Calculations on ZrTiPt₂Si₂ [P4̄m2] with hybrid DFT (HSE06) yield a calculated min. direct gap of 1.814 eV, a shear modulus (VRH average) of 77.66 GPa, a modulus of elasticity (Hill average) of 203.3 GPa, a stiffness matrix element C11 of 295.4 GPa, a stiffness matrix element C12 of 99.69 GPa and a stiffness matrix element C13 of 138.8 GPa.
With HSE06+D3, we obtain for Te₂Se [R3m] ((0001) plane strained biaxially by +2.4%, remaining dimensions unchanged) a calculated min. direct gap of 1.065 eV.
With hybrid DFT (HSE06), we obtain for MgPb₄S₃Se₂ [I4/mmm] a calculated min. direct gap of 1.429 eV.
With HSE06+D3(BJ), we obtain for ScHSSe [Cmc2₁] ((010) plane strained biaxially by +3%, remaining dimensions unchanged) a calculated min. direct gap of 2.532 eV and a 50th-percentile optical transition energy of 6.055 eV.
With hybrid DFT (HSE06), we obtain for monoclinic digallium triselenide a calculated min. direct gap of 2.120 eV. In the lab, Ga2Se3 (Cc) shows a band gap of 1.98 eV (β, 300 K, electrical).
With DFT (PBEsol), we obtain for Ba2Sr2Se3Te [Pmmm] (-2% biaxial strain in the (001) plane) a calculated min. direct gap of 1.498 eV.
With PBEsol0, we obtain for In5PAs4 [Imm2] (+2.25% biaxial strain in the (100) plane, other dimensions held) (remark: doubtful: the k-mesh, or the interpolation on it, may be too coarse) a calculated min. direct gap of 0.697 eV.
With revM06, we obtain for POF [P2₁] a calculated min. direct gap of 7.322 eV.